DFT results

r2SCAN+rVV10 gives BuNH2 adsorbed on bare TiN(100) (associative (non-dissociative) adsorption at 0.86 nm⁻²) a net Bader charge on the adsorbate of -0.01 e and a work function change on adsorption of -0.65 eV.

rev-vdW-DF2 predicts that SiI3CH3 adsorbed on C54-TiSi2(111) with Si termination has a shortest bond from adsorbate I to surface Ti of 3.17 Å, a C-H bond length within the adsorbate of 1.10 Å, a C-Si bond length within the adsorbate of 1.87 Å and a longest Si-I bond length within the adsorbate of 2.53 Å.